We ran ωB97M-V/SMD//B3LYP-D4 with no outer waters on [TiO(NH₃)(H₂O)₄]²⁺ in aqueous solution (octahedral, singlet) and found that its Wiberg bond order from Ti to ammonia is 0.42, its Wiberg bond order from Ti to oxo is 2.10, its lowest Wiberg bond order from Ti to water is 0.18 and its highest Wiberg bond order from Ti to water is 0.41.